r²SCAN gives Hf4Ti4BiAsSb2 (Amm2) an average distance from As to its 9 nearest neighbors of 2.814 angstrom.